First-principles data

bare (110)-oriented RuAl surface, ordered monolayer of the phosphonic acid C11H25O4P (R-PO(OH)2 → RPO3H* + ½ H2, R = 11-hydroxyundecyl), 3.19 molecules/nm², 2 per cell by BEEF-vdW on rev-vdW-DF2 geometries (remark: not checked against measurements; r2SCAN+rVV10's magnetism here may be an artefact) => per-molecule reaction energy ΔEr (from the uncoated surface and gaseous reactant, ΔEr < 0 favorable) -2.29 eV, Φ_bare 4.91 eV
OH-terminated α-cristobalite SiO2(101) with 4.9 single Si-OH groups per nm², band of the O-H stretch of weakly hydrogen-bonded OH bonded to Si (the higher in wavenumber of 2 such; one mode per cell) at the reacting site before the step O-SiMe3* + AlMe2(OiPr) → O-AlMe(OiPr)* + SiMe4 (earlier: SiMe3(NMe2) binds at O-H and loses NMe2 as HNMe2), lateral cell size 1.6 nm² by PBEsol (remark: not checked against measurements; rough, from few k-points) => integrated IR absorption intensity per cell, summed over both in-plane polarisations 420 km/mol
a bilayer of GaSe-type Ga2SSe (S-Ga-Ga-Se from the bottom) on GaSe-type Ga2SSe (Se-Ga-Ga-S from the bottom) midway between AbbA BccB and AbbA CaaC stacking, sites lettered from the bottom, anions in capitals by optB86b-vdW (remark: not checked against measurements; sensitive to the choice of valence shells) => ΔE_stack w.r.t. AbbA BccB 15.72 meV per unit cell, interlayer separation measured between the facing planes of atoms 3.210 Å
BAs (F-43m) with Ge on 3.12% of the As sites (1.1×10²¹ cm⁻³), periodic array of neutral dopants, at the undoped r2SCAN lattice, no spin-orbit coupling by TASK on r2SCAN geometries (remark: not checked against measurements) => penetration of the Fermi level into the valence band of the impurity-free host with as many holes in a uniform negative background 0.440 eV
atomic Ru adsorbed on Ru/Si-terminated CsCl-type RuSi(110) precovered with 12.3 Si per nm², 0.97 nm² cell by r2SCAN+rVV10//rev-vdW-DF2 (remark: the same calculation in rev-vdW-DF2 missed its lab check on clean surfaces; the surface itself rearranges) => ΔE_form vs. Ru(s) -0.63 eV, adsorption energy difference from the bare surface (positive if weaker) -2.28 eV
antipolar orthorhombic (Pbca) ZrO2 with Ga on 12.5% of the cation sites and compensating vacancies on 3.12% of the O sites, clamped to the polar phase's (001) plane at +2% biaxial strain, in its own lowest orientation, one quasi-random Zr28Ga4O62 cell by r2SCAN+rVV10 (remark: not checked against measurements) => short lattice constant of the pseudocubic cell 4.917 Å, pseudocubic lattice parameter bpc, with apc ≤ bpc ≤ cpc 5.144 Å, largest pseudocubic lattice parameter 5.367 Å
B at the Σ19 (116)[1-10] symmetric tilt grain boundary in bcc W, one solute atom per 0.62 nm² by PBEsol (remark: only its sign in r2SCAN was checked against measurements) => effect of solute on work of separation, per solute atom, Rice-Wang (positive = cohesion-enhancing, negative = embrittling), without solute rearrangement to other surface sites 0.29 eV
amorphous ternary oxide containing indium and zinc in a mole ratio of 2 to 1, O atom (bonded to 4 In; 3.29 Å from the defect) at an O vacancy holding two H (charge +2; as one H on metal and a hydroxyl; the missing O was bonded to 2 In and 2 Zn; nearest metals Zn at 2.2 Å, In at 2.2 Å, Zn at 2.3 Å, In at 2.6 Å and In at 2.9 Å) by LAK on r2SCAN geometries (remark: such values missed their lab check; a learned potential made the glass; includes a lasting rearrangement of the glass) => ¹⁷O NMR quadrupolar coupling parameter C_Q -1.63 MHz
bare amorphous HfO2, surface Hf atom (bonded to 5 O, and to O of the adsorbate; 1.7 Å below the adsorbate-free surface's top heavy atom) beside reacted acetic acid (split into C2H3O2 (on Hf) and H (on O)), coverage 0.84 per nm² by r2SCAN ΔSCF on r2SCAN+rVV10 geometries (remark: its lab check passed, but had no case like this; one small patch, and a learned potential made the glass; other products may be lower; less sure for a transition metal in a compound) => Hf 4f7/2 CLS relative to the substrate component 0.25 eV, initial-state contribution to the Hf 4f7/2 core-level shift relative to the substrate peak 0.16 eV, final-state component of the Hf 4f7/2 CLS (referenced to the substrate line) 0.09 eV
pristine (111) facet of Al, ordered monolayer of the carboxylic acid C12H22O2 (R-COOH → RCOO* + ½ H2, R = undec-10-enyl), 4.15 molecules/nm², 2 per cell by BEEF-vdW on rev-vdW-DF2 geometries (remark: not checked against measurements) => Φ_bare 4.27 eV
diffusion of the pair of substitutional Sn and a vacancy on Si sites in bulk C11b MoSi2 by PBEsol (remark: not checked against measurements) => barrier to migration 0.86 eV
S3SeZn4 in P-43m, Cr_Zn, ordered alloy, chemical potentials referenced to the elemental phases by HSE06 (remark: a hybrid suits this metal reservoir poorly; not checked against measurements) => energy of defect formation with the Fermi level at the gap centre 0.65 eV, preferred defect charge q with the electron chemical potential at mid-gap 0.00 e, defect formation energy ΔHD,q (q = +1, EF = EV) -0.08 eV, defect formation energy ΔHD,q (q = 0, EF = EV) 0.65 eV, defect formation energy ΔHD,q (q = -1, EF = EV) 3.15 eV
product adduct in the gas-phase ligand-exchange reaction of InHCl2 with AlH3 to give InH2Cl and AlH2Cl, spin-zero state by ωB97X-D3(BJ) => entropy with respect to the infinitely separated reactants (298 K, 1 bar) -141.4 J/(mol K), bond length d_In–Al of the additional bond between the two reacting species 2.97 Å, MBO of the extra In–Al bond between the two reactants 0.19, bond length d_In–H of the additional bond between the two reacting species 1.90 Å, MBO of the extra In–H bond between the two reactants 0.41, bond length d_Cl–Al of the additional bond between the two reacting species 2.23 Å
amorphous ternary oxide containing indium and gallium in a mole ratio of 1 to 5, In atom (bonded to 5 O and 1 H; to 5 O without the defect; 1.88 Å from the defect) at an O vacancy holding one H (charge -1; as H on metal; the missing O was bonded to 1 In and 2 Ga; nearest metals In at 1.9 Å, Ga at 2.0 Å, Ga at 2.8 Å, Ga at 3.5 Å and Ga at 3.6 Å) by r²SCAN (remark: not checked against measurements; a learned potential made the glass; it may ionize in a larger cell; metals trap two of the electrons, and in HSE06 such forms are almost never as stable as charge +1; without the cell's charged background, about 0.2 eV higher per unit of positive charge; with the core hole its sign may differ) => initial-state indium 1s core-electron binding energy minus its mean value in the film without defects 0.23 eV, initial-state ΔBE(In 1s) vs. the same atom without the defect 0.35 eV
reaction Cu(P(CH3)3)(Cp)* → Cu(cyclo[CCHCHCHCH])(P(CH3)3)* + H* on Cu(111) by optB88-vdW//rev-vdW-DF2 (remark: this method puts whole depositions too far uphill; an adsorbate's ring lies on the surface, and has nearly left its metal) => reaction energy for separately adsorbed reactants and products 0.17 eV
elemental silicon, (Fe_i + Au_Si) complex, charge -1, spin 2, about Cs symmetry, nucleus: Si with 3 Si at 2.33 to 2.34 Å, 1 Au at 2.41 Å and 1 Fe at 2.88 Å, 2.88 Å from the atom with the most spin by r2SCAN on HSE06 geometries (remark: the ground state is unsure) => spin density integrated over the atom's Voronoi cell 0.059 electrons
aqueous complexation reaction [Ti(H3SiO4)(OH)5]²⁻ + H4SiO4 = [TiO(H3SiO4)2(OH)2]²⁻ + 2 H2O, ligand, in any protonation state: silicate by ωB97M-V/SMD//B3LYP-D4 with 12 explicit outer waters plus a DLPNO-CCSD(T) correction found without them (remark: not checked against measurements, and ωB97M-V/SMD's mean absolute error on binding constants is 2.5 log units) => logarithm of the equilibrium constant (log_10 K) at 25 °C 4.6
slab model of the orthorhombic Pca21 Hf0.5Zr0.5O2 (101) surface (free-standing, 8 cation layers), polarization along c, alternating Hf/Zr cation planes, 37 Å² surface cell with 1 O added per face in a peroxo configuration by PBEsol on r2SCAN+rVV10 geometries (remark: not checked against measurements; includes the effect of the field from its faces' net charge; the bare film is only metastable; it may have no barrier to the lower form; only metastable) => E_ads per O bound as peroxide (vs. bare film + O2, negative if favorable) -0.464 eV
SiH(CH3)3 adsorbed on Mo(110) precovered with 4.5 N(CH3)2 per nm², 1.12 nm² cell by optB88-vdW//rev-vdW-DF2 (remark: the same calculation in rev-vdW-DF2 missed its lab check on clean surfaces; an adsorbed state may be short-lived; it may split as it lands) => adsorption energy difference from the bare surface (positive if weaker) 0.00 eV
clean β-Si3N4(0001) surface, surface N atom (bonded to 2 Si, and to Si of the adsorbate; 0.2 Å below the adsorbate-free surface's top heavy atom) beside the adsorbed product of the step SiCl3* → SiCl2* + Cl* (earlier: Si2Cl6 dissociates at its bond to SiCl3; SiCl3 = trichlorosilyl), θ = 0.67 nm⁻² by r2SCAN+rVV10 (remark: the surface is metastable, as it has a lower form; the product may have lower forms) => smallest bonded N–Si distance 1.68 Å, largest bond length d(N–Si) 1.76 Å, surface–adsorbate N–Si bond length 1.99 Å
amorphous ternary oxide containing gallium and zinc in a mole ratio of 5 to 1, O atom (bonded to 2 Ga and 1 Zn; 2.87 Å from the defect) at interstitial H (charge -1; as a hydroxyl; nearest metals Zn at 2.5 Å, Ga at 2.5 Å, Zn at 2.6 Å, Ga at 2.8 Å and Ga at 3.0 Å) by LAK on r2SCAN geometries (remark: such values missed their lab check; a learned potential made the glass; metals trap two of the electrons) => ¹⁷O NMR quadrupolar coupling parameter C_Q 5.15 MHz
zinc-blende boron monoarsenide, Mn_B, most favourable atomic arrangement for each defect charge by HSE06 (remark: not checked against measurements) => one third of the trace of the isotropic elastic dipole tensor, Tr(P)/3, in the -1 charge state with the Fermi energy at the valence-band edge (positive if the defect expands the lattice) 16.4 eV
SiH3CH3 adsorbed on the CH3CH(CH3)O-precovered, Si-terminated C54-TiSi2(111) surface (4.4 CH3CH(CH3)O/nm²), simulation cell of 1.36 nm² in the surface plane by r2SCAN+rVV10//rev-vdW-DF2 (remark: the same calculation in rev-vdW-DF2 missed its lab check on clean surfaces; the surface itself rearranges; the layer rearranges into a lower form than its reference; an adsorbed state may be short-lived; the search may have missed a lower arrangement of the layer) => Ead (negative = bound) -0.19 eV
niobium trialuminide in I4/mmm, Ir_Al, most favorable crystallographically distinct site by optB86b-vdW on r2SCAN geometries (remark: not checked against measurements) => Ir impurity formation energy, referenced to bulk Ir and bulk Al 0.14 eV